Calculations on the (100) facet of ScGaO3 (C2/m) with the study of adsorption in HSE06+D4 (starting from r²SCAN's structures) yield an energy change on fluorine adsorption using the HSE06 hybrid functional with Grimme's D4 dispersion of 2.26 eV. Calculations on the (100) facet of SrCdHf2O6 (P42/nmc) with the study of adsorption in HSE06+D4 (starting from r²SCAN's structures) yield an energy change on fluorine adsorption using the HSE06 hybrid functional with Grimme's D4 dispersion of 0.27 eV.